Simulation summary

tetragonal barium copper silicide BaCu3Si in P4/nmm by r2SCAN → cell parameter a 6.213 angstrom, lattice constant c 4.913 angstrom, theoretical density 6.234 g/cm3, ⟨dNN⟩ 2.578 angstrom, average distance from Ba to its 16 nearest neighbors 3.327 angstrom
monoclinic calcium magnesium niobium nitride CaMgNbN3 in C2 by HSE06 → cell parameter a 9.992 angstrom, b 6.451 angstrom, lattice constant c 5.832 angstrom, theoretical density 3.971 g/cm3, ⟨dNN⟩ 2.051 angstrom, β (conventional cell) 117.5 deg